Computed values

formula; space group; system; functional; remark; result
silicon carbide; P6₃mc; substitutional Hf on the Si site at the (6,2) double Shockley stacking fault on the (0001) plane, polytype 4H, Zhdanov numbers along the outward normal of the Si face, net charge 0; r2SCAN (VASP); -; defect relaxation volume away from the fault, in the bulk-like region 10.0 Å^3
silicon; -; point defect Liᵢ, charge-state-specific ground-state geometry; r2SCAN; -; "V_rel (q = +1, EF = VBM) 6.4 Å^3; relaxation volume at charge +1, Fermi level at the bottom of the conduction band 3.6 Å^3; linear strain dependence of the formation energy under in-plane biaxial tension on (001), defect charge +1, Fermi level pinned at the valence band edge -49 meV/%; strain derivative of the defect formation energy under uniaxial tension along [110], charge state +1, Fermi level at the VBM -23 meV/%"
molybdenum disilicide; I4/mmm; point defect Fe_Si; r2SCAN; -; "point-defect relaxation volume from a 225-site supercell calculation 2.2 Å^3; distance from the point-defect atom to the closest silicon atom 2.55 Å; net atomic charge of the Fe defect atom from Bader analysis 0.35 e; on-site magnetic moment of the Fe point defect, component along the net moment of the supercell 3.19 μB"
cubic boron arsenide; F4̄3m; As_B–Hᵢ complex, charge-state-specific ground-state geometry; r2SCAN; not checked against measurements; "V_rel (q = +1, EF = VBM) 21.0 Å^3; relaxation volume at charge +1, Fermi level at the bottom of the conduction band 19.9 Å^3; linear strain dependence of the formation energy under in-plane biaxial tension on (001), defect charge +1, Fermi level pinned at the valence band edge -284 meV/%; lowest slope of formation energy vs. tensile strain among defect orientations, uniaxial stress along [110], charge +1, Fermi level at the valence band maximum -155 meV/%; max. dE_f/dε over orientations (uniaxial stress ∥ [110], tensile ε > 0, q = +1, EF = E_VBM) -124 meV/%"
tantalum; Im3̄m; off-center C on the Ta site; r2SCAN; -; "point-defect relaxation volume from a 216-site supercell calculation -1.8 Å^3; distance from the point-defect atom to the closest tantalum atom 2.14 Å; off-centre displacement of the C defect atom from its site 1.49 Å; net atomic charge of the C defect atom from Bader analysis -1.83 e"
β-Ga2O3; C2/m; Cr on Ga's site, in its lowest form at each charge; r2SCAN; not checked against measurements; "V_rel (q = +1, EF = VBM) -2.0 Å^3; relaxation volume at charge +1, Fermi level at the bottom of the conduction band 5.2 Å^3"
theta-Al2O3; C2/m; vacancy of O next to a vacancy of O, in its lowest form at each charge; DD-r2SCAN; not checked against measurements; "V_rel (q = +2, EF = VBM) 1.7 Å^3; relaxation volume at charge +2, Fermi level at the bottom of the conduction band 16.1 Å^3; linear strain dependence of the formation energy under in-plane biaxial tension on (001), defect charge +2, Fermi level pinned at the valence band edge 29 meV/%; strain derivative of the defect formation energy under uniaxial tension along [100], charge state +2, Fermi level at the VBM -12 meV/%"
HfO2; Pca21; interstitial Mo, in the lowest form on its migration path; r2SCAN; "a rival form or path lies close; not checked against measurements"; "V_rel (q = +2, EF = VBM) 15.6 Å^3; relaxation volume at charge +2, Fermi level at the bottom of the conduction band 19.1 Å^3"